| formula | system | method | remark | core-level Ti 2p3/2 binding energy (from the Fermi level, calibrated to one measured line) [eV] |
|---|---|---|---|---|
| bare TiN(100) | surface Ti atom (bonded to 5 N, and to O of the adsorbate; 0.5 Å above the adsorbate-free surface's top heavy atom) beside reacted N2O (split into N2 (on Ti) and O (on Ti)), coverage 0.86 per nm² | r2SCAN ΔSCF on r2SCAN+rVV10 geometries | its lab check passed, but had no case like this; its calibration, in a metal, may not carry over; other products may be lower | 455.10 |
| pristine C54 TiSi2(001) | surface Ti atom (bonded to 8 Si, and to O of the adsorbate; level with the adsorbate-free surface's top heavy atom) beside intact adsorbed MeOH, θ = 0.64 nm⁻² | r2SCAN ΔSCF on r2SCAN+rVV10 geometries | its lab check passed, but had no case like this; the thin slab distorts; the surface is metastable, as it has a lower form; its calibration, in a metal, may not carry over | 454.02 |